DFT results

crystal	space group	system	theory	remark	substitution energy E_sub [eV]
RuP3	P-1	Te-on-P substitution (Te_{P}) (site 4 of 6), 1/36 substitution	GGA-PBEsol	-	2.89
molybdic oxide-II	P21/m	Sn-on-Mo substitution (Sn_{Mo}), 1/8 substitution	rVV10	-	6.19
zircon-type LuVO4	I41/amd	Br substituting for O, 1 in 24	HSE	-	4.22
Cu3Sn	P63/mmc	In substituting for Cu, 1 in 18	DFT-LDA	doubtful: it includes the strain energy of another functional's geometry	0.88
TiSe (titanium(II) selenide)	P-6m2	I-on-Se substitution (I_{Se}), 1/18 substitution	PET-OMat-S (machine-learned potential)	-	2.33
CoFe6Si	P4/mmm	Al-on-Si substitution (Al_{Si}), 1/4 substitution	r²SCAN	-	0.14
rutile-type iridium(IV) oxide	-	Sr-on-Ir substitution (Sr_{Ir}), 1/8 substitution	PET-OMat-S (machine-learned potential)	-	-2.16
Rh2ZrSc	Fm-3m	Hf-on-Zr substitution (Hf_{Zr}), 1/8 substitution	r²SCAN	-	-0.17